Calculated properties

AgAuF6 in P312, neutral vacant F site, 24-atom supercell, elemental reference states by SevenNet-l3i5 (machine-learned potential) -> formation energy 1.2 eV
Al3Ga2PAs4 in Imm2, neutral Al on the Ga site (next to 4 As), 30-atom supercell, elemental reference states by DFT-LDA (remark: doubtful: it includes the strain energy of another functional's geometry) -> formation energy -0.3 eV
Al3PdCo2Zr3 in P31m, neutral vacant Zr site, 27-atom supercell, elemental reference states by PET-OMAD-S (machine-learned potential) -> formation energy 3.6 eV
Ga4Te2SeS, neutral Ga vacancy (site 5 of 8) in a sheet, 32-atom cell, from the pure elements by DFT (PBEsol) -> formation energy 2.3 eV
Y2Zn6Ge3 in P31m, neutral Ge vacancy, 33-atom cell, from the pure elements by MACE-MPA-0 (machine-learned potential) -> formation energy 1.0 eV
GaIn5Se4S2 in P3m1, neutral Ga self-interstitial, 36-atom supercell, elemental reference states by r2SCAN+rVV10 -> formation energy 1.8 eV
Ni5Ta in F-43m, neutral Ni on the Ta site, Ni-rich limit, 24-atom supercell by HSE06 hybrid DFT (remark: doubtful: it includes the strain energy of another functional's geometry) -> formation energy 0.3 eV
IrNaRbF6 in P312, neutral Li interstitial defect, 27-atom supercell, elemental reference states by HSE06 hybrid DFT (remark: doubtful: it includes the strain energy of another functional's geometry) -> formation energy -3.0 eV
Rh3S8 in R-3, neutral S self-interstitial, Rh-rich limit, 33-atom supercell by r2SCAN+rVV10 (remark: doubtful: it includes the strain energy of another functional's geometry) -> formation energy 3.8 eV
SnZn2AuSr in I4mm, neutral vacant Au site, 25-atom supercell, elemental reference states by MS1 (remark: doubtful: it includes the strain energy of another functional's geometry) -> formation energy 1.7 eV
BiLuSr2O6 in C2/m, neutral Lu on the Sr site, 30-atom supercell, elemental reference states by DFT (PBEsol) -> formation energy -1.1 eV
Pd12Mn3Sb in P4/mmm, neutral vacant Pd site (site 4 of 5), 32-atom supercell, elemental reference states by PET-OMat-S (machine-learned potential) -> formation energy 1.4 eV
Sn4S7Te in Pm, neutral S on the Sn site (site 1 of 4), 24-atom supercell, elemental reference states by PET-OMAD-S (machine-learned potential) (remark: doubtful: it includes the strain energy of another functional's geometry) -> formation energy 2.4 eV
Sn3Ge3Se2Te4 in P1, neutral H interstitial defect, 24-atom supercell, elemental reference states by rVV10 -> formation energy 1.2 eV
Al2InNiRh2Hf3 in Cm, neutral vacant Hf site (site 2 of 2), 27-atom supercell, elemental reference states by WC (remark: doubtful: it includes the strain energy of another functional's geometry) -> formation energy 3.4 eV
La6GeAs3S2 in P-1, neutral Ge self-interstitial, 36-atom supercell, elemental reference states by DFT-LDA (remark: doubtful: it includes the strain energy of another functional's geometry) -> formation energy 0.9 eV
RhRu3La2Ge4 in P-4m2, neutral La self-interstitial, 30-atom supercell, elemental reference states by HSE06 hybrid DFT (remark: doubtful: it includes the strain energy of another functional's geometry) -> formation energy 5.1 eV
RhIrSr6 in Amm2, neutral vacant Sr site (site 2 of 4), 24-atom supercell, elemental reference states by PET-OMat-S (machine-learned potential) -> formation energy 1.9 eV
gallium orthotantalate (GaTaO4) in Pnc2, neutral O self-interstitial, 24-atom supercell, elemental reference states by r2SCAN meta-GGA -> formation energy 1.8 eV
Sr3Sn4Sb in I4/mcm, neutral Sb-on-Sn antisite, 32-atom cell, from the pure elements by DFT (PBEsol) -> formation energy -0.3 eV
W2SeTe3 in P-3m1, neutral H interstitial, 48-atom cell, from the pure elements by HSE06 hybrid DFT (remark: doubtful: it includes the strain energy of another functional's geometry) -> formation energy 1.0 eV
TiPt4S10 in P-3m1, neutral Pt vacancy (site 2 of 2), 45-atom cell, from the pure elements by vdW-DF-cx (remark: doubtful: it includes the strain energy of another functional's geometry) -> formation energy 4.0 eV
Zn2BaSi2 in I4/mmm, neutral O interstitial defect, 25-atom supercell, elemental reference states by SevenNet-l3i5 (machine-learned potential) -> formation energy -2.5 eV
CaY2Pd in P4/mmm, neutral Pd vacancy, 32-atom cell, from the pure elements by N12 (remark: doubtful: it includes the strain energy of another functional's geometry) -> formation energy 2.3 eV